Formula, Symmetry, Functional, Remark, E_f [eV per atom], experiment
trigonal Mg3Zn5S5Se3, "P3m1, #156", DFT (r2SCAN), -, -1.18, -
Pd5Sn, R32, mBEEF, doubtful: it includes the strain energy of another functional's geometry, -0.37, -
trigonal lanthanum carbide (La2C), "P-3m1, #164", PET-OMat-S (machine-learned potential), -, -0.16, -
trigonal intermetallic MgLaAlPb2, "P3m1, #156", hybrid DFT (HSE06), -, -0.35, -
NiAs-type AuSn, -, LAK, -, 0.00, formation enthalpy -31 kJ/mol (nickel arsenide structure)
cubic intermetallic IrPtAl2, "Fm-3m, #225", MS1, -, -0.97, -
trigonal intermetallic Zr2Mo, "P-3m1, #164", hybrid DFT (HSE06), -, 0.14, -
orthorhombic BeZn2S2Te, "Imm2, #44", BEEF-vdW, -, -0.68, -
InGa3As2SbP, Pm, DFT-LDA, -, -0.20, -
tetragonal CdBe4SSe4, "I-4m2, #119", DFT-LDA, doubtful: it includes the strain energy of another functional's geometry, -0.78, -
triclinic rubidium gallium bromide (RbGaBr6), "P1, #1", DFT-LDA, doubtful: it includes the strain energy of another functional's geometry, -1.17, -
α-Sr2CrO4, I4/mmm, DFT (r2SCAN), -, -2.81, -
Fe2PtPd, P4/mmm, SevenNet-0 (machine-learned potential), -, -0.17, -
orthorhombic ZrSi3CGe3, "Amm2, #38", mBEEF, doubtful: the cell isn't fully relaxed, 0.24, -
Cs3KPt2H4, P-4m2, DFT-LDA, -, -0.35, -
cubic intermetallic MgYAg2, "Fm-3m, #225", DFT (r2SCAN), -, -0.31, -
MoIr3, P63/mmc, DFT (PBEsol), -, -0.35, -
orthorhombic BeSiAs2, "Pna21, #33", SevenNet-0 (machine-learned potential), -, -0.23, -
hexagonal V4GaC2P, "P-6m2, #187", DFT (r2SCAN), -, -0.72, -
monoclinic Al2TeS2, "Cc, #9", r2SCAN+D3(BJ), doubtful: it includes the strain energy of another functional's geometry, -1.00, -
Ti3MoC3N, R3m, DFT (PBEsol), -, -0.99, -
tetragonal CaTaNO2, "I4/mcm, #140", DFT (PBEsol), -, -2.46, -
cubic potassium tantalum sulfide (K3TaS4), "P-43m, #215", DFT (PBEsol), -, -1.19, -
tetragonal intermetallic Mg2TiCu, "I4/mmm, #139", DFT (r2SCAN), -, 0.04, -
tetragonal barium palladium tin silicide (BaPdSnSi2), "I4mm, #107", mBEEF, -, -0.48, -
trigonal Ba2Ca2O2SeTe, "P3m1, #156", SOGGA, doubtful: it includes the strain energy of another functional's geometry, -2.14, -
trigonal sodium lithium iridium bromide (Na2LiIrBr6), "P-3m1, #164", rev-vdW-DF2, -, -1.18, -
CaCuTeF, P4/nmm, DFT (PBEsol), -, -1.87, -
trigonal Cs2La2SSe3, "P3m1, #156", DFT (PBEsol), -, -1.82, -
hexagonal niobium nitride (Nb3N), "P-6m2, #187", DFT (r2SCAN), -, -0.46, -
trigonal ordered CdS0.8Te0.2, "P3m1, #156", DFT (PBEsol), -, -0.56, -
tetragonal Mn3AsTe4, "I-42m, #121", DFT (r2SCAN), not the ground state, -0.23, -